Hf3W2 [R-3m, #166], on the lattice of Ta3W2 by PET-OMAD-S (machine-learned potential) => lowest optical phonon at the zone centre (negative if imaginary) 108.2 cm⁻¹
AgAu4In [C2/m, #12], +1.6% uniaxial strain along [001], other dimensions held by PBEsol => lowest optical phonon at the zone centre (negative if imaginary) 48.22 cm⁻¹
AgBr2Rb [P4/nmm, #129] by PBEsol+D3(BJ) => lowest optical phonon at the zone centre (negative if imaginary) 21.54 cm⁻¹
MgPt2ScSr [I-4m2, #119] by PET-OMat-S (machine-learned potential) => lowest optical phonon at the zone centre (negative if imaginary) 86.10 cm⁻¹
Cd4SrY [I-4m2, #119] by HSE06 => lowest optical phonon at the zone centre (negative if imaginary) 34.09 cm⁻¹
Ru2SnZr [Fm-3m, #225], +1% biaxial strain in the (001) plane, other dimensions held by MACE-MPA-0 (machine-learned potential) => lowest optical phonon at the zone centre (negative if imaginary) 185.2 cm⁻¹
Si3Y2 [Imm2, #44] by PBEsol => lowest optical phonon at the zone centre (negative if imaginary) 104.8 cm⁻¹, electron-phonon coupling constant λ 0.341, electrons' mean free path at 300 K 6.805 nm
F6Li2Pb [P-31m, #162] by PBEsol => lowest optical phonon at the zone centre (negative if imaginary) 130.3 cm⁻¹, mean electronic relative permittivity 2.612, long-wavelength refractive index (mean over directions) 1.616, birefringence (extraordinary less ordinary index) 0.007
IrRuW2 [I4/mmm, #139] by HSE12s => lowest optical phonon at the zone centre (negative if imaginary) 130.8 cm⁻¹
CoNiB2 [Amm2] by PET-OMat-S (machine-learned potential) => lowest optical phonon at the zone centre (negative if imaginary) 226.7 cm⁻¹
AgInSe2 [R-3m, #166], +1.5% uniaxial strain along [1-100], other dimensions held by r2SCAN => lowest optical phonon at the zone centre (negative if imaginary) 20.06 cm⁻¹
GeNb3Ta2 [R-3m, #166] by MACE-MPA-0 (machine-learned potential) => lowest optical phonon at the zone centre (negative if imaginary) 70.91 cm⁻¹
Mg2La2Pd [I4/mmm], +3% biaxial strain in the (001) plane, other dimensions held by r2SCAN => lowest optical phonon at the zone centre (negative if imaginary) 44.84 cm⁻¹
AlBeGaSe4 [I-4, #82], -1.6% biaxial strain in the (001) plane by PBEsol => lowest optical phonon at the zone centre (negative if imaginary) 90.55 cm⁻¹
Ga2S2Se [Cc, #9], -1% biaxial strain in the (001) plane by PBEsol => lowest optical phonon at the zone centre (negative if imaginary) 59.80 cm⁻¹
CdCu [P4/mmm, #123] by HISS+SOC => lowest optical phonon at the zone centre (negative if imaginary) 159.5 cm⁻¹
Br4Li2Mg [Cmmm, #65], +2.25% shear strain between [100] and [001] by MACE-MPA-0 (machine-learned potential) => lowest optical phonon at the zone centre (negative if imaginary) 57.90 cm⁻¹
WRuIr2 [I-4m2], on the lattice of WRuNi2 by r2SCAN => lowest optical phonon at the zone centre (negative if imaginary) 179.1 cm⁻¹
NbS8Sn3 [P-3m1, #164] by BEEF-vdW => lowest optical phonon at the zone centre (negative if imaginary) -88.46 cm⁻¹
Co4Ga6NiPt [I4/mmm, #139], at 5 GPa by PBEsol => lowest optical phonon at the zone centre (negative if imaginary) 64.58 cm⁻¹
PdPtSi [F-43m] by BLYP => lowest optical phonon at the zone centre (negative if imaginary) 149.1 cm⁻¹
InGeTe2 [R-3m] by PBEsol => lowest optical phonon at the zone centre (negative if imaginary) 69.13 cm⁻¹
Al2BrClSe2 [Cm, #8], on the lattice of Al2Te2ClBr by rVV10 => lowest optical phonon at the zone centre (negative if imaginary) 38.21 cm⁻¹
As4NbTa [Cm, #8], -1.5% uniaxial strain along [001] by MACE-MPA-0 (machine-learned potential) => lowest optical phonon at the zone centre (negative if imaginary) 118.7 cm⁻¹